At the GGA-PBEsol level, ScHf₂Fe₉ (space group R3̄m, rhombohedral) (under biaxial strain of +3% in the (0001) plane) (remark: doubtful) shows an energy relative to the unstrained structure of 19.64 meV per atom.

According to r²SCAN, PbGeTe₆ (space group P4/mmm, tetragonal) (under biaxial strain of +1.6% in the (110) plane) (remark: doubtful) has an energy relative to the unstrained structure of 2.160 meV per atom.

According to r2SCAN+D3(BJ), ramsdellite TiO2 (space group Pnma) (+2.4% uniaxial strain along [001]) has an energy relative to the unstrained structure of 1.602 meV per atom and a uniaxial stress σ (positive in tension) of 1.930 GPa.

According to r²SCAN, BaLa₂O₄ (space group Cmcm, orthorhombic) (uniaxial strain ε = -0.75% along [100]) has an energy relative to the unstrained structure of 0.599 meV per atom and a uniaxial stress σ (positive in tension) of -1.226 GPa.

According to HSE, Ag₅Au₂ (space group I4/mmm, tetragonal) (under biaxial strain of +2% in the (100) plane) has an energy relative to the unstrained structure of 8.061 meV per atom and an average in-plane normal stress (+ tensile, − compressive) of 3.532 GPa.

At the SCAN level, GeSiO4 (space group P-421m) (+1.6% biaxial strain in the (001) plane, other dimensions held) shows an energy relative to the unstrained structure of 6.613 meV per atom and an average in-plane normal stress (+ tensile, − compressive) of 8.341 GPa.

At the r²SCAN level, MgHg3S2Se2 (space group R3m) (-2% biaxial strain in the (0001) plane) shows an energy relative to the unstrained structure of 6.132 meV per atom and an average in-plane normal stress (+ tensile, − compressive) of -1.794 GPa.

At the PET-OMAD-S (machine-learned potential) level, Pt3HgIn2 (space group P4/mmm) (+1.5% biaxial strain in the (001) plane) shows an energy relative to the unstrained structure of 0.846 meV per atom and an average in-plane normal stress (+ tensile, − compressive) of 0.426 GPa.

According to SevenNet-l3i5 (machine-learned potential), HgTl₂PbBr₄ (space group C2/m, monoclinic) ((100)-plane biaxial strain: -1.5%, cell clamped out of plane) (remark: doubtful: it relaxed to a cell whose proportions differ from the given one's by over 8%) has an energy relative to the unstrained structure of 0.790 meV per atom and an average in-plane normal stress (+ tensile, − compressive) of -0.236 GPa.

At the PET-OMAD-S (machine-learned potential) level, WN (space group P6₃mc, hexagonal) ((0001)-plane biaxial strain: +1.6%, cell clamped out of plane) shows an energy relative to the unstrained structure of 11.80 meV per atom and an average in-plane normal stress (+ tensile, − compressive) of 11.03 GPa.

At the vdW-DF3-opt2 level, Cu₄Al (space group P2₁3, cubic) (under biaxial strain of +3% in the (001) plane) (remark: doubtful) shows an energy relative to the unstrained structure of 8.265 meV per atom.

At the r²SCAN level, Ag₂Al₂S₃Te (space group C2, monoclinic) (uniaxial strain ε = +1.6% along [001]) shows an energy relative to the unstrained structure of 0.712 meV per atom and a uniaxial stress σ (positive in tension) of 0.629 GPa.

At the DFT-LDA level, Si₄Ge₃Sn (space group Pmm2, orthorhombic) (under biaxial strain of +4.5% in the (010) plane) shows an energy relative to the unstrained structure of 45.47 meV per atom and an average in-plane normal stress (+ tensile, − compressive) of 6.837 GPa.

According to PET-MAD-S 1.6 (machine-learned potential), δ′-Ti₂N (uniaxial strain ∥ [001]: +2.4%, transverse dimensions constant) has an energy relative to the unstrained structure of 6.455 meV per atom and a uniaxial stress σ (positive in tension) of 6.853 GPa.

At the r²SCAN level, ZrSnS₂Se₂ (space group Cm, monoclinic) (under biaxial strain of +3% in the (010) plane) shows an energy relative to the unstrained structure of 10.92 meV per atom and an average in-plane normal stress (+ tensile, − compressive) of 2.171 GPa.

According to MACE-MPA-0 (machine-learned potential), tetragonal perovskite SrSnO₃ (uniaxial strain ε = -3.6% along [110]) has an energy relative to the unstrained structure of 12.03 meV per atom and a uniaxial stress σ (positive in tension) of -8.030 GPa.